- HfZrRu2Bi2 in #115, cell parameters taken from HfZrRu2Sb2: PET-OMAD-S (machine-learned potential) (remark: without LO-TO splitting) ω_max(Γ) 205 cm^-1
- Sc2HfO in Cmmm: r²SCAN+rVV10 volume 17 Å³ per atom
- Hg6SSe2Te3 in #6: AM05 (remark: doubtful: it includes the strain energy of another functional's geometry) formation energy from the elements -0.2 eV atom⁻¹
- YScIn2N4 in #25: PET-OMat-S+D3(BJ) (machine-learned potential) lowest zone-center optical phonon frequency (negative if imaginary) 102.9 cm^-1